HISS + transition-state theory with a kT/h prefactor run on silicon dangling bond back-bonded to three silicon atoms near the interface of SiO2 with Si(001) (model #3), 0.8 Å into the Si from interface 2, total charge 0, reaction: Si• + H2O → Si-OH + H (remark: one path at one site in one model; the bonds that change differ from those named; the released atom ends up bonded, not free; the products have a lower arrangement; not checked against measurements) finished: zero-point-corrected log10 of the reverse reaction rate in s⁻¹ at 125 °C = 0.2, zero-point-corrected log10 of the reverse reaction rate in s⁻¹ at 400 °C = 5.6